Crystal	Symmetry	System	Functional	Remark	Result
TaRuPd₂	P4/mmm, tetragonal	nickel atom occupying a ruthenium lattice site (Ni(Ru)), 1 in 8	DFT (PBEsol)	-	substitution energy E_sub -0.36 eV
Mg₃SeTe₂	Cc, monoclinic	-	mTASK	-	theoretical energy band gap 4.88 eV
kesterite-type Cu₂ZnGeTe₄	-	manganese atom occupying a zinc lattice site (Mn(Zn)), 1 in 4	BEEF-vdW	doubtful: the moment doesn't fit the electron count, so bands are partly filled on this k-mesh	total spin magnetic moment of the cell 4.883 Bohr magnetons; maximum local spin moment 4.105 Bohr magnetons
BaMg₂PNO₈	P3, trigonal	-	DFT-LDA	doubtful: the cell and its end members may not have kept one structure	formation energy referenced to the P-3 phases of BaMg₂P₂O₈ and BaMg₂N₂O₈ 14.67 meV atom⁻¹
HfZrMoIr	F-43m	neutral Ir vacancy, 32-atom cell, from the pure elements	r2SCAN+SOC	doubtful: it includes the strain energy of another functional's geometry	E_form 4.47 eV
Li2MgTiO4	I-4m2	(100) surface, 4.0 Å film	rigid-ion Morse (force field)	-	surface energy per unit area 1.01 J/m²
CaZn2	P63/mmc	Mg substituting for Zn (6-fold site), 1 in 24	r2SCAN+SOC	-	D(E) averaged from about 0.4 eV below to about 0.4 eV above EF 0.439 states/eV per atom
C38-type manganese aluminum germanide	-	titanium atom occupying a manganese lattice site (Ti(Mn)), 1 in 8	TM	-	D(E) averaged from about 0.4 eV below to about 0.4 eV above EF 0.342 states/eV per atom; DOS spin polarization near EF 21.61 %; total spin magnetic moment of the cell 15.37 Bohr magnetons; maximum local spin moment 2.355 Bohr magnetons
TiNbWAl₉	Cm, monoclinic	neutral missing aluminum atom (v(Al)) (next to 8 Al, 1 Nb and 3 Ti), 36-atom cell	HSE06 hybrid DFT	-	D(E) averaged from about 0.4 eV below to about 0.4 eV above EF 0.241 states/eV per atom
B2 VRu	Pm-3m	Pt substituting for V, 1 in 16	r2SCAN meta-GGA	-	unit-cell parameter a 2.996 Å; average distance from the impurity site to the 8 nearest atoms 2.755 Å; volume change per atom 0.983 %
Zr₃Ti₂N₅	I4/mmm, tetragonal	neutral titanium-on-zirconium antisite (Ti(Zr)) (site 2 of 2), 50-atom cell	r2SCAN meta-GGA	-	D(E) averaged from about 0.4 eV below to about 0.4 eV above EF 0.407 states/eV per atom
Pt₂Cu(001) surface	I4/mmm, tetragonal	16.7 Å film	SCAN+rVV10	-	D(E) averaged from about 0.2 eV below to about 0.2 eV above EF 1.317 states/eV per atom
Mg₈Pt₂Bi₃	Cmmm, orthorhombic	neutral missing platinum atom (v(Pt)), 26-atom cell, from the pure elements	DFT-LDA	doubtful: it includes the strain energy of another functional's geometry	E_form 2.91 eV
CaLaPTe(11-20) surface	R3m, rhombohedral	15.1 Å film	HSE12	-	theoretical energy band gap 1.54 eV
MgCdZnSe₃	Cm, monoclinic	neutral missing magnesium atom (v(Mg)), 36-atom cell	r2SCAN+D4	doubtful: the moment doesn't fit the electron count, so bands are partly filled on this k-mesh	total spin magnetic moment of the cell 1.859 Bohr magnetons; maximum local spin moment 0.274 Bohr magnetons
In₄GaP₃Sb₂	I-4m2, tetragonal	neutral missing antimony atom (v(Sb)), 30-atom cell, from the pure elements	SOGGA	doubtful: it includes the strain energy of another functional's geometry	E_form 1.68 eV
SrV4O10	P-1	Na substituting for V (site 2 of 4), 1 in 8	r2SCAN+D3(BJ)-ATM	-	total spin magnetic moment of the cell 0.000 Bohr magnetons; maximum local spin moment 0.883 Bohr magnetons
Ca₆ZnAl(100) surface	I4/mmm, tetragonal	13.2 Å film	r2SCAN+rVV10	doubtful	D(E) averaged from about 0.2 eV below to about 0.2 eV above EF 0.889 states/eV per atom
Ba2Mg17	R-3m	Ca substituting for Ba, 1 in 4	r2SCAN-L	doubtful: it includes the strain energy of another functional's geometry	substitution energy E_sub 0.54 eV
La₃Au₄Sn₂(010) surface	C2/m, monoclinic	7.0 Å film	r2SCAN+SOC	-	electron work function 3.71 eV
NiCu₄Al₅(110) surface	P4/mmm, tetragonal	8.3 Å film	PET-OMat-S (machine-learned potential)	-	surface energy per unit area 1.07 J/m²
MoCo₃Si₅	I-4m2, tetragonal	neutral silicon-on-cobalt antisite (Si(Co)) (next to 8 Si), 36-atom cell, from the pure elements	r2SCAN meta-GGA	-	E_form 2.52 eV
Hf₂TiS₅Se	Cm, monoclinic	-	r2SCAN+D3(BJ)	doubtful	average electron effective mass 0.68 m_e
RbCl₂	P-1, triclinic	-	evGW0@r2SCAN	-	theoretical energy band gap 5.74 eV